Simulation summary

Formula; Method; Active dopant concentration at zero depth [10¹⁹ cm⁻³]
surface layer doped with phosphorus (2×10¹⁹ cm⁻³, initially 30 nm deep) in germanium with 1×10¹⁷ cm⁻³ background gallium after 200 s of diffusion at 600 °C; VASP (PBE); 1.98
20 nm of Si with 4×10²⁰ cm⁻³ P on 1×10¹⁸ cm⁻³ In, after 0.008 s at 1200 °C; r2SCAN solubility by mass action in a pair-diffusion simulation; 27.6
31 nm of Ge with 3×10²⁰ cm⁻³ Ga on 1×10¹⁷ cm⁻³ Sb, after 1.2 s at 700 °C; VASP (PBE); 27.2